DFT results

When the reaction HfCl4 → HfCl3* + Cl* at a full inhibitor layer of benzaldehyde (bound by benzaldehyde → C7H5O* + ½ H2; 2.5 per nm²) on clean ruthenium (0001) surface (lateral cell area 1.57 nm², under 10 Pa of gas) is calculated with transition-state theory on rev-vdW-DF2//r2SCAN+rVV10 (remark: not checked against measurements; the inhibitors move aside, over an unknown barrier; the product can fall back, so it assumes a further step that takes 1 s; with estimated vibrations), the lg(r_net / s⁻¹) per site, competing pathways excluded, T = 150 °C is -6.6, the lg(r_net / s⁻¹) per site, competing pathways excluded, T = 250 °C is -7.9 and the lg(r_net / s⁻¹) per site, competing pathways excluded, T = 350 °C is -8.7.